Crystal; Symmetry; System; Method; Remark; Result
TiO(IO3)2; Cmc21; -; r²SCAN+rVV10 and r²SCAN; signs depend on the cell's orientation; "d15 2.8 pC/N; d24 1.3 pC/N; d31 0.1 pC/N; d32 1.9 pC/N; d33 13.9 pC/N"
monoclinic La2YScO6; P21/c; T/K = 300; r²SCAN; -; "lattice thermal conductivity (κ_l) along [100] 2.7 W m-1 K-1; κ_L along b 2.6 W m-1 K-1; κ_ph ∥ c 2.8 W m-1 K-1"
monoclinic GeNb2O6; Cc; p-type transport; HSE06+SOC; -; "Seebeck coefficient (1e+18 cm⁻³ doping, 900 K) 734 μV/K; Seebeck coefficient (1e+19 cm⁻³ doping, 900 K) 536 μV/K; Seebeck coefficient (1e+20 cm⁻³ doping, 900 K) 338 μV/K; Seebeck coefficient (1e+21 cm⁻³ doping, 900 K) 148 μV/K"
orthorhombic K2CuVS4; Fddd; -; r²SCAN+rVV10; -; volume per atom 23.9 A^3/atom